Calculated properties

According to PBEsol, Li<sub>3</sub>NbO<sub>4</sub> (lithium orthoniobate) (#13) has a Debye temperature from elastic constants of 604.6 K.

According to PBEsol, Ca2Sc3Se6 (C2/m) (on the lattice of Ca2Sc3S6) has a Debye temperature from elastic constants of 377.0 K.

At the r2SCAN level, CaOF (#12) shows a Debye temperature from elastic constants of 530.4 K.

At the PBEsol level, SnNbTiHf (#99) shows a Debye temperature from elastic constants of 296.8 K.